Calculated properties

CdZnTe2 (cadmium zinc telluride) (Pmm2, #25) (-1% isotropic strain within the (001) plane) was studied in DFT (PBEsol), where its ΔE vs. the undeformed cell equals 1.009 meV/atom and its half-trace of the in-plane stress tensor (compression negative) equals -0.529 GPa.
Within PET-OMat-S (machine-learned potential), BC2In2 (I4/mmm, #139) is found to have a volume of 13.9 Å³/atom.
Within r2SCAN meta-GGA, MgCdPd3Si (magnesium cadmium palladium silicide) (R3m, #160) (+0.8% uniaxial strain parallel to [1-100]) is found to have a density of electronic states g(E) within roughly 0.2 eV on either side of the Fermi level of 0.197 states/eV per atom, a ΔE vs. the undeformed cell of 0.480 meV/atom and a longitudinal stress in uniaxial tension (+) or compression (−) of 1.173 GPa.
NaAgF2 (P63/mmc) was studied in PBEsol+D3(BJ), where its median of the optical transition energies equals 8.110 eV.
Na2CoO2 (sodium cobalt oxide) (R-3m, #166) was studied in r2SCAN meta-GGA, where its volume equals 14.5 Å³/atom.
CaZnN (calcium zinc nitride) (P4_2/mmc, #131) was studied in DFT (PBEsol), where its elastic stiffness c33 equals 108.6 GPa, its elastic stiffness c44 equals 41.05 GPa, its unscreened plasma energy averaged over polarisation directions equals 5.126 eV, its ab-plane unscreened plasma frequency equals 5.931 eV, its unscreened plasma frequency along c equals 2.912 eV and its orientation-averaged ρλ product equals 12.02 10⁻¹⁶ Ω m².
Within r2SCAN meta-GGA, Ga2Al2P3Sb (R3m) is found to have a formation energy per atom of -0.45 eV atom⁻¹.
Within r2SCAN meta-GGA, TiWCu (P4/nmm) (+1.2% biaxial strain in the (110) plane) is found to have an a-axis lattice constant of 3.151 angstrom, a c-axis length of 8.938 angstrom, a theoretical density of 11.05 g/cm^3, a ⟨d_NN⟩ of 2.622 angstrom, a shortest Ti–neighbor distance in the first coordination shell of 2.627 angstrom and a longest Ti bond length in the first coordination shell of 2.779 angstrom.
Within DFT (PBEsol), Ca2SSe2Sn (Imm2, #44) (+2.25% biaxial strain in (001), no Poisson relaxation) (remark: without LO-TO splitting) is found to have a highest Γ-point phonon frequency of 201 cm^-1.
Within rVV10, In2Si4O11 (P-1) is found to have a formation energy per atom of -2.32 eV atom⁻¹.
Within EAM (force field), the Pd-Ag compound PdAg (P-6m2, #187) is found to have an energy per atom referenced to the CuPt-type structure of 0.740 meV/atom.
Mg2Zn2S3Se (P3m1) was studied in r2SCAN meta-GGA (remark: without LO-TO splitting), where its highest Γ-point phonon frequency equals 390 cm^-1.
Within DFT (PBEsol), In2Ga3Sb5 (indium gallium antimonide) (I-4m2, #119) (remark: without LO-TO splitting) is found to have a highest Γ-point phonon frequency of 214 cm^-1.
BeHg2Zn2Se5 (beryllium mercury zinc selenide) (I-4m2, #119) was studied in mBEEF, where its calculated band gap equals 0.92 eV.
Within SevenNet-l3i5 (machine-learned potential), VWRuC (vanadium tungsten ruthenium carbide) (P-6m2, #187) (remark: without LO-TO splitting) is found to have a highest Γ-point phonon frequency of 582 cm^-1.
the Ni-Ir-Co compound NiIr3Co4 (C222, #21) was studied in DFT (PBEsol) (remark: doubtful: it relaxed to a cell whose proportions differ from the given one's by over 8%), where its density of electronic states g(E) within roughly 0.4 eV on either side of the Fermi level equals 1.388 states/eV per atom, its degree of spin polarisation around E_F equals -13.55 %, its arithmetic mean of the Voigt and Reuss shear moduli equals 157.7 GPa, its E_Hill equals 398.1 GPa, its highest Γ-point phonon frequency of the simulation cell equals 267.9 cm^-1 and its maximum atom-resolved spin moment equals 1.246 Bohr magnetons.